Simulation summary

Calculations on an O atom (bonded to 1 In, 1 Ga and 1 Zn at 1.89 to 2.07 Å) in amorphous InGaZnO4 (defect-free, quenched sample 6) with LAK on r²SCAN geometries (remark: such values missed their lab check; a learned potential made the glass) yield a ¹⁷O NMR quadrupolar coupling parameter C_Q of 4.61 MHz.